Simulation summary

Interstitial H paired with Ru substituting for Cu in Cu in Fm-3m (108-site supercell, pair separation 3.20 Å, 3 common host neighbors, H coordinated by 6 Cu) was studied in r2SCAN, where its nearest H–Cu separation equals 1.80 Å.
Within r2SCAN, an O atom (bonded to 1 In and 2 Ga; 3.54 Å from the defect) at interstitial H (charge -1; as a hydroxyl; nearest metals Ga at 2.4 Å, In at 2.4 Å, Zn at 2.5 Å, Zn at 2.7 Å and In at 3.1 Å) in a-In–Ga–Zn–O with cation ratio In:Ga:Zn = 2:2:1 (remark: not checked against measurements; a learned potential made the glass; metals trap two of the electrons, and in HSE06 such forms are almost never as stable as charge +1; includes a lasting rearrangement of the glass; without the cell's charged background, about 0.2 eV higher per unit of positive charge; with the core hole its sign may differ) is found to have an initial-state ΔBE(O 1s) vs. the O mean in the defect-free film of 0.13 eV and an O 1s binding energy shift without final-state effects, relative to the same atom in the absence of the defect of 0.02 eV.